Computed values

compound  space group  case  method  remark  result
Sr6Ge2N  P21/c  -  r2SCAN meta-GGA  -  total magnetic moment per atom 0.00 μB per atom
Na₃Mg(CO₃)(PO₄)  P2₁/m  calculated at 300 K  r2SCAN meta-GGA  -  median free path ℓ of the phonons that carry heat 11 nm; median relaxation time τ of the heat carriers 2.8 ps
BaNiO₂  Cmcm  Ba_Ni defect, in the growth regime where the defect forms most readily  r2SCAN with HSE06 band edges  further charges may be stable  E_f(q = 0, E_F = E_VBM) 2.93 eV
Rb₂GeS₃  C2/m  V_Ge defect  HSE06 hybrid DFT  -  E(2+/+) - E_VBM 0.60 eV